When gaseous RuOBr2 (name: dibromooxoruthenium) is calculated with G0W0@ωB97X-D3(BJ)//ωB97X-D3(BJ) (remark: not checked against measurements; a ground state's spin is unsure), the binding energy of occupied level 1 (counted from the highest, with levels of like energy grouped) is 9.6 eV, the binding energy of occupied level 2 (counted from the highest, with levels of like energy grouped) is 10.0 eV, the binding energy of occupied level 3 (counted from the highest, with levels of like energy grouped) is 10.9 eV, the binding energy of occupied level 4 (counted from the highest, with levels of like energy grouped) is 11.5 eV, the binding energy of occupied level 5 (counted from the highest, with levels of like energy grouped) is 11.7 eV and the binding energy of occupied level 6 (counted from the highest, with levels of like energy grouped) is 12.3 eV.